Crystal	Space group	System	Functional	Result
TaNb2VN4	P-6m2, No. 187	Ti_V center, 1/4 substitution	DFT-r2SCAN	average DOS within approximately ±0.4 eV of the Fermi level 0.263 states/eV per atom
V6WO12	R-3	(10-11) surface, 11.2 Å film	DFT-HSE06	maximum spin magnetic moment on a single atom 1.696 μB
Sr2Na4Se3S	Cm, No. 8	-	SevenNet-0 (machine-learned potential)	heat of formation -1.47 eV per atom
Cs2AlGaH4	Pm	-	DFT-PBEsol	calculated E_gap 0.94 eV